Simulation summary

We ran DFT-r2SCAN on Hf<sub>2</sub>RhPdSnAs (R3m) and found that its shear elastic modulus is 61 GPa and its modulus of elasticity in tension is 162 GPa.
We ran DFT-r2SCAN on Li11Mg6Al15As4Se8S20 (P-42m) and found that its shear elastic modulus is 24 GPa and its modulus of elasticity in tension is 62 GPa.
We ran r2SCAN+rVV10 on Cs3In4B4N4 (P-6m2) and found that its shear elastic modulus is 21 GPa and its modulus of elasticity in tension is 53 GPa.
When Ba3Sr2Sc4NbO13 (P2/m) is calculated with DFT-r2SCAN, the shear elastic modulus is 69 GPa and the modulus of elasticity in tension is 174 GPa.
We ran DFT-r2SCAN on cesium zirconium bismuth nitride (CsZr<sub>27</sub>Bi<sub>18</sub>N<sub>18</sub>) (P3m1) and found that its shear elastic modulus is 16 GPa and its modulus of elasticity in tension is 42 GPa.
We ran DFT-r2SCAN on cesium scandium oxide (CsSc<sub>3</sub>O<sub>5</sub>) (P2<sub>1</sub>/m) and found that its shear elastic modulus is 35 GPa and its modulus of elasticity in tension is 91 GPa.
When potassium barium fluoride (K<sub>2</sub>Ba<sub>5</sub>F<sub>12</sub>) (P1) is calculated with r2SCAN+rVV10, the shear elastic modulus is 15 GPa and the modulus of elasticity in tension is 41 GPa.
When gallium arsenide (GaAs) (P31m) is calculated with r2SCAN+rVV10, the shear elastic modulus is 41 GPa and the modulus of elasticity in tension is 102 GPa. In experiments on GaAs (F-43m), the shear modulus is 48.7 GPa and the Young's modulus is 123 GPa.
When Co<sub>3</sub>IrSb<sub>4</sub>S<sub>4</sub> (R3) is calculated with DFT-r2SCAN, the shear elastic modulus is 93 GPa and the modulus of elasticity in tension is 222 GPa.
When MnNi8Ga7 (Pmmm) is calculated with DFT-r2SCAN, the shear elastic modulus is 47 GPa and the modulus of elasticity in tension is 129 GPa.
We ran DFT-r2SCAN on Os4GeSi5 (P21212) and found that its shear elastic modulus is 133 GPa and its modulus of elasticity in tension is 337 GPa.
When nickel indium nitride (Ni<sub>4</sub>In<sub>2</sub>N) (I4<sub>1</sub>/amd) is calculated with DFT-r2SCAN, the shear elastic modulus is 48 GPa and the modulus of elasticity in tension is 131 GPa.
We ran DFT-r2SCAN on Sc<sub>4</sub>GeP<sub>3</sub> (Pm-3m) and found that its shear elastic modulus is 54 GPa and its modulus of elasticity in tension is 136 GPa.
We ran DFT-r2SCAN on Hf<sub>5</sub>CO<sub>8</sub> (P-3m1) and found that its shear elastic modulus is 120 GPa and its modulus of elasticity in tension is 313 GPa.
When ZrTaSi (I4/mmm) is calculated with DFT-r2SCAN, the shear elastic modulus is 73.8 GPa and the modulus of elasticity in tension is 192 GPa.
We ran DFT-r2SCAN on ThSiSe (I4/mmm) and found that its shear elastic modulus is 59 GPa and its modulus of elasticity in tension is 147 GPa.